Calculated properties

formula, space group, system, functional, remark, result
ScSbSe2Te, P1, "neutral Se interstitial, periodic cell with 40 atoms", DFT (LDA), -, calculated widest gap in the density of states around E_F 0.721 eV; calculated ε(lowest unoccupied) − ε(highest occupied) 0.721 eV
AlB2-type TaB2, P6/mmm, "Y substituting for Ta, 6.25% Y", DFT-r2SCAN, -, lattice constant a 3.099 Å; unit-cell edge length c 3.335 Å; average bond length at the dopant site (12 nearest neighbors) 2.485 Å; change in average atomic volume 1.476 %
TiV5Sb2, P-4m2, "neutral H interstitial, pure-element reservoirs, 32-atom supercell", r2SCAN+SOC, doubtful: it includes the strain energy of another functional's geometry, formation energy E_f -0.53 eV
rubidium tetrathioarsenate, I-43m, -, TASK, -, direction-averaged hole mass m_h (harmonic mean) 2.286 mₑ
SrIrIn2, -, "(001)-oriented slab, with a thickness of about 8 Å", DFT-PBEsol, doubtful, mean density of states in a window of roughly ±0.2 eV centred on E_F 0.569 states/eV per atom
Y2AlN3, C2/m, -, r2SCAN+D3(BJ), doubtful: it includes the strain energy of another functional's geometry, ΔE_f -1.62 eV/atom
Ta4V2Si5, C2/c, "Ge substituting for Si (next to 3 Si, 5 Ta and 2 V), 1 of 20 replaced", DFT-PBEsol, -, substitutional energy 0.56 eV
CoPtNi3, R3m, "(11-20) surface plane, thickness t = 7.7 Å", EAM (force field), -, γ_surf 2.26 J/m2
HfSnGe2O8, C2/m, "N substituting for O (next to 1 Ge, 1 Hf and 1 Sn), 1 of 24 replaced", DFT-HSE06, -, lattice constant a 9.238 Å; length of lattice vector b 6.099 Å; unit-cell edge length c 4.620 Å; average bond length at the dopant site (3 nearest neighbors) 2.037 Å; change in average atomic volume 0.612 %
Nb5WMn4, P4/mmm, "(101) surface plane, thickness t = 12.0 Å", vdW-DF2, -, work function Φ 3.69 eV
γ-Ba4Ta2O9, P6_3/m, "Re substituting for Ta, 1 of 4 replaced", DD-PBE0, "doubtful: the run may have ended in a false, metastable or unconverged electronic or spin state", calculated widest gap in the density of states around E_F 2.372 eV; calculated ε(lowest unoccupied) − ε(highest occupied) 0.000 eV
AgCu7, P2/m, -, DFT-HSE06, -, calculated E_g 0.00 eV
Ba5Ca, Amm2, "(110) surface plane, thickness t = 9.1 Å", DFT (LDA), "doubtful: the cells may differ in a second way, such as a distortion that only some of them made, so their differences needn't come from the stated change", work function Φ 0.72 eV
Zr3TiO, Pm-3m, "neutral Ti vacancy, 35-atom cell", DFT (LDA), -, mean density of states in a window of roughly ±0.4 eV centred on E_F 0.979 states/eV per atom
Ba2Ag2S2Se, C2/m, -, DFT-PBEsol, -, lowest optical phonon frequency at Γ (imaginary shown as negative) 54.68 1/cm
cadmium oxide, P6_3/mmc, "(11-20) surface plane, thickness t = 9.6 Å", DFT (LDA), -, IP 5.66 eV
Ti6ZnGa, P4/mmm, "neutral Zn-on-Ti antisite (next to 4 Ga and 8 Ti), 32-atom cell, from the pure elements", DFT-r2SCAN, -, formation energy E_f 0.17 eV
SnGe4Si9, R3m, "neutral Si vacancy (site 5 of 9), periodic cell with 42 atoms", r2SCAN+rVV10, -, mean density of states in a window of roughly ±0.4 eV centred on E_F 0.135 states/eV per atom
zincblende indium phosphide, F-43m, "Se substituting for In, 1 of 16 replaced", DFT-r2SCAN, -, substitutional energy 3.76 eV
Ir4Cu3O12, Im-3, "Rh substituting for Ir, 1 of 8 replaced", DFT-r2SCAN, doubtful, change in average atomic volume -0.204 %
Ti2Co6B, Fm-3m, "Pt substituting for Co, 1 of 24 replaced", DFT-r2SCAN, doubtful, mean density of states in a window of roughly ±0.4 eV centred on E_F 0.382 states/eV per atom; electron spin polarization in an energy window around E_F -46.33 %; total spin magnetic moment of the cell 10.77 Bohr magnetons; max. atomic spin moment m_s 0.867 Bohr magnetons
A15 Mo3Sn, -, "Ga substituting for Sn, 1 of 8 replaced", DFT-HSE06, -, substitutional energy -0.95 eV
Ti2In, P6_3/mmc, "(11-20) surface plane, thickness t = 9.4 Å", DFT-HSE06, -, work function Φ 4.48 eV
Sc6SiTe5, C2/m, "(010) surface plane, thickness t = 18.3 Å", optPBE-vdW, -, mean density of states in a window of roughly ±0.2 eV centred on E_F 0.704 states/eV per atom